- B out-diffusion at the Mo(111) surface, 1.9 B/nm², most stable site at 2.15–4.3 Å depth → most stable site at depth ≤ 2.15 Å: r2SCAN+rVV10 on rescaled rev-vdW-DF2 geometries (remark: not checked against measurements) overall energy barrier without zero-point correction 1.62 eV
- α-Al2O3(0001) bearing 15.3 bridging OH per nm² (hydroxylated), reaction O-H* + O-Ga(OH)2* → (O)2Ga(OH)* + H2O (condensation; following O-H* + GaMe3 → O-GaMe2* + CH4 and then O-GaMe2* + H2O → O-GaMe(OH)* + CH4 and then O-GaMe(OH)* + H2O → O-Ga(OH)2* + CH4; the grafted Ga is bonded to one O and one OH of the surface), slab area 1.37 nm² per cell: HSE06-D3(BJ)//r2SCAN+rVV10 (remark: not checked against measurements; the path ends above the lowest product, and the step's own rise may be far lower) maximum rise in energy from any state to a later one on the full reaction and desorption profile 1.14 eV
- near-surface B diffusion into the Si-terminated NiSi2(111) slab, B at 2.0 at./nm², from its strongest binding site on the surface to its strongest within 2.58 Å below it: BEEF-vdW on rescaled rev-vdW-DF2 geometries (remark: not checked against measurements; a lower route may have been missed; the saddle leads to a state with a displaced host atom) overall energy barrier without zero-point correction 0.74 eV
- N diffusing outward at the Si-terminated (112) surface of WSi2 (tetragonal), most weakly bound atom of a 9.7 atoms/nm² N adlayer (8 per cell), the rest remaining adsorbed, from its most stable site at a depth of 2.15–4.3 Å to its most stable subsurface site within 2.15 Å of the surface: r2SCAN+rVV10 on rescaled rev-vdW-DF2 geometries (remark: not checked against measurements; the layer reconstructs the surface, and other reconstructions may be lower) overall energy barrier without zero-point correction 0.87 eV
- C migration at Ru(10-11) (toward the bulk), C at 1.5 at./nm², from its strongest binding site on the surface to its strongest within 2.15 Å below it: RPBE on rescaled rev-vdW-DF2 geometries (remark: the same calculation in rev-vdW-DF2 missed its lab check) overall energy barrier without zero-point correction 1.63 eV
- otherwise clean GaN(10-10), reaction GaCl3(g) + NH2* → NH(GaCl2)* + HCl(g) (exchange with a surface group; the two bonds swap partners) at a surface Ga atom, a neighbouring N bears H, 1.32 nm² cell: ωB97M-V//r2SCAN+rVV10 (remark: not checked against measurements; other bonds change too; the saddle covers only part of the step) maximum uphill energy along the full pathway through desorption, from any state to any later one 3.28 eV
- hydroxylated monoclinic ZrO2(001) with 7.5 bridging OH/nm², reaction O-H* + O-HfCl3* → (O)2HfCl2* + HCl (later ligand exchange; following O-H* + HfCl4 → O-HfCl3* + HCl; the grafted Hf is bonded to two O and one OH of the surface), periodic surface cell, 1.07 nm²: ωB97M-V//r2SCAN+rVV10 (remark: r2SCAN+rVV10 missed its lab check on barriers; a lower path may exist; the path ends above the lowest product, and the step's own rise may be far lower; the saddle may be that of another motion) maximum uphill energy along the full pathway through desorption, from any state to any later one 2.47 eV
- hydroxylated rutile SnO2(110) with 4.7 terminal OH and 4.7 bridging OH per nm², reaction O-InCl2* + H2O → O-InCl(OH)* + HCl (co-reactant's ligand exchange; following O-H* + InCl3 → O-InCl2* + HCl; the grafted In is bonded to one O and one OH of the surface), periodic surface cell, 1.29 nm²: HSE06-D3(BJ)//r2SCAN+rVV10 (remark: r2SCAN+rVV10 missed its lab check on barriers; other bonds change too; sensitive to the slab's thickness) maximum uphill energy along the full pathway through desorption, from any state to any later one 1.56 eV